First-principles data

Calculations on ZnBe5N4 (P3m1) with DFT-r2SCAN yield a bulk modulus of 208 GPa. With r2SCAN+rVV10, we obtain for the (110) surface of CuFe2GeC2O4F12 (C2/c) (remark: may be polar) a surface energy of 0.5 J/m². Calculations on B26P3 (P-1) with r2SCAN, harmonic yield a lowest optical phonon at Γ (negative if imaginary) by r2SCAN of 143 cm⁻¹, a highest phonon at Γ without the LO shift by r2SCAN of 1124 cm⁻¹, a lowest phonon among the waves that double the cell (negative if imaginary) by r2SCAN of -111 cm⁻¹, a most imaginary phonon (negative, or 0 if there is none) by r2SCAN of -111 cm⁻¹ and a top of the phonon spectrum by r2SCAN of 1135 cm⁻¹. Calculations on ScSnSbS5 (Pnma) with r2SCAN+rVV10 yield a net moment of 0.0 μB per atom. Calculations on Hf3SiO8 (100) (I-42m) with DFT-r2SCAN yield a surface energy of 1.5 J/m². With DFT-r2SCAN, we obtain for Ni5Si (Cmmm) a largest atomic moment of 0.46 μB, a magnetisation of 0.35 T, a size of the spin polarisation at Fermi level of 53 % and a lead of parallel spins over the best other order of 15 meV per magnetic atom. Calculations on Be15Al4O21 (110) (Cm) with DFT-r2SCAN (remark: may be polar) yield a surface energy of 1.8 J/m². Calculations on Fr2HgO2 (I4/mmm) with DFT-r2SCAN yield a volume of 30 Å³ per atom. Calculations on Fe2PdAg (R-3m) with DFT-r2SCAN yield an energy of formation of 0.0 eV per atom. Calculations on Cs4Mg3F10 (010) (Cmce) with DFT-r2SCAN yield a surface energy of 0.4 J/m². Calculations on CoAl4 (Cmmm) with DFT-r2SCAN yield a volume of 15 Å³ per atom. With DFT-r2SCAN, we obtain for HoIr2 (Fd-3m) a shear modulus of 94 GPa and a Young's modulus of 247 GPa.